First-principles data

Compound  System  Functional  Remark  Result
SiH3(NMe2) adsorbed on bare monoclinic WO3(001)  molecular adsorption, coverage 0.92 nm⁻²  rev-vdW-DF2//r2SCAN+rVV10  not checked against measurements; at best metastable, as a reacted form is lower in r2SCAN+rVV10  E_ads (negative for stable adsorption) -0.66 eV
reaction Al(acac)(CH3)* → Al(acac)* + CH3* on Al-terminated NiAl(100)  acac: acetylacetonate  RPBE//rev-vdW-DF2  this method puts whole depositions too far uphill  ΔE_rxn (species adsorbed separately) 0.53 eV
aqueous conversion of [Zn(H2PO4)3(H2O)3]⁻ (octahedral, singlet, ligand bound by 2 phosphoryl O and 1 phosphoryl OH, protonated at coordinated phosphoryl O and phosphoryl O ×5) to [Zn(H2PO4)3(H2O)]⁻ (tetrahedral, singlet, ligand bound by 3 phosphoryl O, protonated at phosphoryl O ×6)  balanced by liquid water; ligand, in any protonation state: phosphate  ωB97M-V/SMD//B3LYP-D4 with no outer waters  not checked against measurements  standard Gibbs free energy change at 25 °C -11.0 kJ mol⁻¹
transition state of the gas-phase abstraction Hf(N(CH3)2)3Cp + H → Hf(CH3NCH2)(N(CH3)2)2Cp + H2  doublet pathway  ωB97X-D3(BJ)  -  magnitude of the imaginary wavenumber 792 cm-1; Hirshfeld partial charge summed over the first reactant's atoms 0.08 e; sum of atomic spin populations over the first reactant 0.43